{"compound": "AlN", "system": "substitutional Ta on the Al site, q = +1, S = 1/2, n_def = 1 × 10²⁰ cm⁻³, T = 300 K, RTA solution, no scattering by free electrons or holes", "method": "HSE06 (partly with r2SCAN force constants) + T-matrix and Boltzmann transport", "remark": "the same calculation in r2SCAN missed its lab check on dopants that give free carriers; the defect's scattering is probably a little low; leaves out scattering by the defect's spin or reorientation; from a small supercell, whose images affect the defect strongly; the force constants are rough", "upper cutoff frequency for 50% of the cumulative phonon thermal conductivity [THz]": 7.2, "MFP below which phonons contribute 50% of the lattice thermal conductivity [nm]": 43}
{"compound": "clean (111) surface of iridium", "system": "band of the symmetric C-H stretch of CH3 bonded to Al and Ir (one mode per cell) at the reacting site before the step Cl* + AlMe2* → AlMe2Cl (earlier: AlMe2Cl monomer dissociates at its bond to Cl), lateral cell size 1.0 nm²", "method": "r2SCAN+rVV10", "remark": "such values missed their lab check in r2SCAN+rVV10", "harmonic vibrational wavenumber ν̃ [cm^-1]": 2943, "anharmonicity-corrected wavenumber (Morse model) [cm^-1]": 2811, "harmonic wavenumber after deuteration (H → D) [cm^-1]": 2114}
{"compound": "polar orthorhombic (Pca21) HfO2 with Sn on 6.25% of the cation sites", "system": "(001) film at +2% biaxial strain, one quasi-random Hf30Sn2O64 cell, lowest unconstrained path found for polarization reversal in 32 formula units", "method": "r2SCAN+rVV10", "transition-state cell volume normalised by the number of cation sites [Å^3]": 34.32, "calculated band-gap energy (at the transition state) [eV]": 4.63}
{"compound": "a 6-atom In cluster on bare rutile TiO2(110)", "system": "lowest form found, unreacted with the surface", "method": "r2SCAN+rVV10", "remark": "this method missed its lab check; a larger cell may hold a lower, longer shape; depends on the slab's thickness; the flat form isn't level", "per-atom dissociation energy of the supported cluster into isolated adatoms [eV]": -0.43, "adatom detachment energy (one atom, final state an isolated adatom) [eV]": -0.78, "per-atom atomization energy of the supported cluster, to free atoms and the bare surface [eV]": 2.29, "binding energy relative to separate adsorbed clusters of 4 and 2 atoms (positive if bound) [eV]": -0.93, "binding energy relative to separate adsorbed clusters of 3 and 3 atoms (positive if bound) [eV]": -1.07}
{"compound": "a-InGaZnO4 surface at a coverage of 6.9 OH/nm²", "system": "band of the C-C stretch of CH3 bonded to C (mixed with the O-C stretch of CH bonded to two C and O; the lower in wavenumber of 2 such; one mode per cell) at the reacting site after the step O-AlMe(OiPr)* + H2O → O-Al(OH)(OiPr)* + CH4 (earlier: AlMe2(OiPr) monomer binds at O-H and loses Me as CH4), lateral cell size 1.2 nm²", "method": "PBEsol", "remark": "not checked against measurements; one small patch, and a learned potential made the glass; the product may have lower forms", "absolute IR intensity A per cell (E-field perpendicular to the surface) [km/mol]": 7.5}
{"compound": "amorphous indium gallium oxide with an atomic In:Ga ratio of 1:1", "system": "O atom (bonded to 1 In and 2 Ga; 2.65 Å from the defect) at interstitial H (charge -1; as a hydroxyl; nearest metals Ga at 2.3 Å, Ga at 2.6 Å, In at 2.6 Å, In at 2.9 Å and Ga at 3.1 Å)", "method": "r²SCAN", "remark": "not checked against measurements; a learned potential made the glass; metals trap two of the electrons, and in HSE06 such forms are almost never as stable as charge +1; includes a lasting rearrangement of the glass; without the cell's charged background, about 0.2 eV higher per unit of positive charge; with the core hole its sign may differ", "initial-state contribution to the O 1s binding energy shift from the average over O atoms in the defect-free film [eV]": 0.26, "defect-induced initial-state shift in the O 1s binding energy of the same atom [eV]": 0.18}
{"compound": "CH3C(CH2)NCHCHNC(CH3)CH3/NiAl(100) (Al-terminated)", "method": "rev-vdW-DF2", "shortest C-Al distance (adsorbate C, surface Al) [Å]": 2.02, "shortest N-Al distance (adsorbate N, surface Al) [Å]": 1.95, "maximum C–C bond distance in the adsorbate [Å]": 1.53, "length of the longest C-N bond within the adsorbed species [Å]": 1.55}
{"compound": "β-Si3N4(0001) functionalized with 6.0 NH2 and 6.0 NH per square nanometer", "system": "reaction N-Zr(NEtMe)3* + N2H4 → N-Zr(NEtMe)2(NHNH2)* + HNEtMe (co-reactant's ligand exchange; following N-H* + Zr(NEtMe)4 → N-Zr(NEtMe)3* + HNEtMe; the grafted Zr is bonded to one NH and one NH2 of the surface), periodic cell with a 1.50 nm² cross section", "method": "r2SCAN+rVV10", "calculated E_gap (thin slab, incl. surface states, before reaction) [eV]": 3.18, "calculated thin-slab E_g at the TS including surface states [eV]": 3.07, "calculated gap between the highest occupied and lowest unoccupied levels of the reacted thin slab (surface states included, any gaseous product removed) [eV]": 3.06}
{"compound": "argutite (GeO2)", "system": "substitutional Ni on the Ge site, charge -1, spin 1/2, about D2h symmetry, nucleus: O with 2 Ge at 1.81 Å and 1 Ni at 2.00 Å, 2.0 Å from the atom with the most spin, mean of 2 alike", "method": "PBEsol on HSE06 geometries", "¹⁷O A_iso [MHz]": -99.3, "¹⁷O dipolar hyperfine coupling T (A∥ = a_iso + 2T) [MHz]": -12.9, "C_Q(¹⁷O) [MHz]": 7.74, "site spin magnetisation (Voronoi-cell integration) [electrons]": 0.082}
{"compound": "polar tetragonal (P4mm) PbTiO3(001) slab between the (001) faces of two short-circuited platinum electrodes", "system": "d = 17 cation planes, PbO termination, fcc Pt coherently strained to it, sharp single-domain model, top-interface terminal cations entirely Ba, polarization away from the top interface, plane 1 at the interface P points away from", "method": "r2SCAN+rVV10", "remark": "not checked against measurements", "cation ⟨q_Bader⟩ in cation layer 1 [e]": 1.54, "cation ⟨q_Bader⟩ in cation layer 2 [e]": 2.25, "cation ⟨q_Bader⟩ in cation layer 3 [e]": 1.43, "cation ⟨q_Bader⟩ in cation layer 4 [e]": 2.29, "cation ⟨q_Bader⟩ in cation layer 5 [e]": 1.43, "cation ⟨q_Bader⟩ in cation layer 6 [e]": 2.29}
{"compound": "HfO2(001) (monoclinic, hydroxylated, bridging OH at 7.6 nm⁻²)", "system": "Hf atom (in C7H12HfNO; bonded to O, N and 5 C, and to 3 O of the surface) of the adsorbed product of the step O-Hf(C5H5)(NMe2)2* + H2O → O-Hf(C5H5)(NMe2)(OH)* + HNMe2 (earlier: HfCp(NMe2)3 binds at O-H and loses NMe2 as HNMe2), 0.95 nm⁻² coverage", "method": "PBEsol ΔSCF on r2SCAN+rVV10 geometries", "remark": "its lab check passed, but had no case like this; its calibration, in a metal, may not carry over; the product may have lower forms; less sure for a transition metal in a compound", "Hf 4f7/2 core ionization energy (relative to the vacuum level of the surface with no adsorbate, calibrated using one experimental peak) [eV]": 21.19}
{"compound": "dmap(ads) + H2O2(ads) → Hdmap(ads) + OOH(ads) on Cu(111)", "system": "Hdmap: 1-dimethylamino-2-propanol, dmap: 1-dimethylamino-2-propoxide", "method": "harmonic transition-state theory on r2SCAN+rVV10//rev-vdW-DF2", "remark": "the same calculation in rev-vdW-DF2 missed its lab check on barriers", "base-10 logarithm of the per-site forward rate constant in s⁻¹ at 200 °C and unit coverages": 10.0, "base-10 logarithm of the per-site forward rate constant in s⁻¹ at 300 °C and unit coverages": 10.6, "base-10 logarithm of the per-site forward rate constant in s⁻¹ at 400 °C and unit coverages": 11.0, "log10 k_b (s⁻¹ per site, unit coverages) at 300 °C": 13.1}
{"compound": "bare GaN(10-10)", "system": "band of the rock of CH3 bonded to Si (the 3rd highest in wavenumber of 3 such; one mode per cell) at the reacting site after the step SiMe3(NMe2) → SiMe3* + NMe2*, lateral cell size 1.0 nm²", "method": "PBEsol", "remark": "not checked against measurements; the product may have lower forms; rough, from few k-points", "sum of the two in-plane components of the infrared intensity per cell [km/mol]": 3.3}
{"compound": "In-Ga-Zn oxide (amorphous, 3:1:1 metal atomic ratio)", "system": "O atom (neighbours In at 2.09 Å (which has 5 O), In at 2.14 Å (6 O), In at 2.18 Å (6 O), In at 2.31 Å (6 O)), quenched structure 7, no defects, broadening of 1 eV, energy axis shifted so the ZnO peak matches experiment", "method": "r2SCAN with a full core hole", "remark": "not checked against measurements; a learned potential made the glass", "O K-edge σ_abs at peak 1 of 2 [Mb]": 1.12, "O K-edge absorption cross section at the 2nd of 2 peaks [Mb]": 0.81}
{"compound": "atomic H adsorbed on Al-terminated Al3Ta(110) precovered with 17.2 H per nm²", "system": "simulation cell of 1.4 nm² in the surface plane", "method": "RPBE//rev-vdW-DF2", "remark": "the same calculation in rev-vdW-DF2 missed its lab check on clean surfaces; the surface itself rearranges; the search may have missed a lower arrangement of the layer; may include a further rebuilding of the surface", "E_f [reference species: H2(g)] [eV]": -0.01, "change in E_ads with respect to the pristine surface (positive = less strongly bound) [eV]": -0.15}
{"compound": "reaction O3* → O2* + O* on Ru(10-15) precovered with 1.2 DMPD per nm²", "system": "1.69 nm² cell, dmpd: 2,4-dimethylpentadienyl", "method": "r2SCAN+rVV10//rev-vdW-DF2", "remark": "not checked against measurements; an adsorbed state may be short-lived; it may split as it lands", "reaction energy with each species adsorbed separately [eV]": -3.53}
{"compound": "bare RuAl(110)", "system": "ordered monolayer of the thiol C12H26S (R-SH → RS* + ½ H2, R = dodecyl), 3.19 molecules per nm², 2 per cell", "method": "optB88-vdW on rev-vdW-DF2 geometries", "remark": "not checked against measurements; r2SCAN+rVV10's magnetism here may be an artefact; noisy by about 0.05 eV", "work function of the surface without the monolayer [eV]": 4.92}
{"compound": "atomic N adsorbed on α-quartz SiO2(10-10) with 7.6 vicinal silanols per nm²", "system": "adsorbate density 0.76 nm^-2", "method": "r2SCAN+rVV10", "remark": "at best metastable, as a reacted form is lower in r2SCAN+rVV10; a bond of the surface opens", "shortest adsorbate–surface N–Si distance [Å]": 1.76, "shortest adsorbate–surface N–O distance [Å]": 1.40}
{"compound": "H_i in a-In-Si-O (In:Si = 5:1)", "system": "number of atoms: 155, sample index: 1, Fermi level: CBM, reference: ½H2", "method": "HISS", "remark": "a learned potential made the glass; not checked against measurements; includes a lasting rearrangement of the glass", "energy of formation at the most favourable site as a hydroxyl group with two neighbouring trapped electrons (charge -1) [eV]": -0.25}
{"compound": "BN", "space_group": "F-43m", "system": "C on N's site next to C on N's site, charge +1, spin 1/2, about C2v symmetry, nucleus: B with 4 N at 1.54 to 1.56 Å, 3.83 Å from the atom with the most spin, mean of 2 alike", "method": "r2SCAN on HSE06 geometries", "remark": "in a test radical the isotropic part was over 25% off the all-electron value", "¹¹B isotropic HFCC [MHz]": 1.22, "dipolar hyperfine coupling T of ¹¹B (A∥ = a_iso + 2T) [MHz]": 1.80}
{"compound": "4H-SiC", "system": "pair made of a Si-on-C antisite defect and substitutional Ga on the Si site, most stable configuration of each charge state", "method": "HSE06", "remark": "not checked against measurements", "formation energy relative to the unstrained crystal at -1.5% hydrostatic volume strain, defect charge 0 [meV]": 397, "formation energy relative to the unstrained crystal at +1.5% hydrostatic volume strain, defect charge 0 [meV]": -388, "change in defect formation energy at -2% biaxial strain in the (001) plane for charge state 0 [meV]": 851, "change in defect formation energy at +2% biaxial strain in the (001) plane for charge state 0 [meV]": -856, "change in defect formation energy at -1% strain under uniaxial stress along [100] for charge state 0, most favorable orientation [meV]": 129, "change in defect formation energy at +1% strain under uniaxial stress along [100] for charge state 0, most favorable orientation [meV]": -230}
{"compound": "amorphous Ga-Zn oxide (Ga:Zn = 1:2)", "system": "Zn atom (bonded to 4 O; 3.54 Å from the defect) at interstitial H (charge -1; as H on metal; nearest metals Zn at 1.6 Å, Zn at 1.8 Å, Ga at 3.2 Å, Ga at 3.4 Å and Zn at 3.5 Å)", "method": "r²SCAN", "remark": "not checked against measurements; a learned potential made the glass; usually not the lowest form at this charge; includes a lasting rearrangement of the glass; without the cell's charged background, about 0.2 eV higher per unit of positive charge; with the core hole its sign may differ", "initial-state contribution to the Zn 1s binding energy shift from the average over Zn atoms in the defect-free film [eV]": -0.17, "defect-induced initial-state shift in the Zn 1s binding energy of the same atom [eV]": -0.17}
{"compound": "ordered Hf0.5Zr0.5O2", "space_group": "Pc", "system": "substitutional Sr on the Hf site, polar orthorhombic phase, Hf and Zr in alternate (001) planes, charge -1, spin 1/2, about C1 symmetry, nucleus: Hf with 7 O at 2.04 to 2.25 Å, 3.15 Å from the atom with the most spin", "method": "PBEsol on HSE06 geometries", "remark": "this charge is never the stable one", "site spin magnetisation (Voronoi-cell integration) [electrons]": -0.004}
{"compound": "reaction Hf(Cp)* → Hf* + (Cp)* on Si-terminated HfSi(210) (axes b < c < a)", "method": "rev-vdW-DF2", "remark": "a much lower path may exist", "Hf-C separation at the saddle point for the dissociating bond [Å]": 3.37, "abs(ν_imag) at the TS, rigid slab [cm^-1]": 67, "total net Bader charge of the adsorbed species in the TS geometry [e]": -0.04, "change in forward activation energy on including zero-point energy [eV]": -0.04}